Calculated properties

PBE+D3(BJ) predicts that hexagonal bismuth tellurochloride (P6₃mc) (+1.6% (0001) biaxial strain) (remark: doubtful) has a one-third of the trace of the high-frequency dielectric tensor of 9.565 and a static refractive index n(0) averaged over directions of 3.093.
DFT-PBE gives trigonal AlIn₂N₃ (P-3m1) (remark: doubtful) a one-third of the trace of the high-frequency dielectric tensor of 8.698 and a static refractive index n(0) averaged over directions of 2.949.